[r2SCAN+rVV10] AgCaF3 [R3c, #161]: density = 4.49 g/cm³, energy above competing phases = 87 meV/atom, cohesive energy = 4.56 eV/atom